{"formula": "ZnNaCs2F6", "sg": "Fm-3m", "case": "at 4 GPa", "xc": "HSE06", "lowest q = 0 optical phonon frequency ν_opt (minus sign if imaginary) [cm⁻¹]": -271.3}